Simulation summary

Formula, Space group, Method, Result
tetragonal ordered Mg₀.₇₅Zn₀.₂₅Pt₃, P4/mmm, r²SCAN, interband ε2 (3 eV) 12; interband ε2 (5 eV) 5.1
monoclinic Rb₃CrPu₂Te₆, C2/m, r2SCAN+rVV10, energy of formation -1.20 eV per atom
monoclinic C₁₁H₁₃F₃O₇, P2₁, r2SCAN + spin-orbit coupling, r2SCAN gap with the coupling 5.58 eV
monoclinic IrPt₂B₂, C2/m, r²SCAN, mean Bader basin volume (Ir) 15.2 Å³; mean Bader basin volume (Pt) 17.1 Å³; mean Bader basin volume (B) 5.8 Å³
orthorhombic YNi₂Al₃, Cmcm, r²SCAN, permittivity at 633 nm (ε1) 2.6; permittivity at 633 nm (ε2) 14
monoclinic FeRhSe₄, P2₁/c, r²SCAN, mean spins with what they induce (Fe) 2.85 μB
C18H18O4S2, C2, r2SCAN+rVV10, distance to the next valence band 0.28 eV
rhombohedral Rb₂HgZrCl₆, R3̄, r2SCAN+rVV10, distance to the next valence band 1.56 eV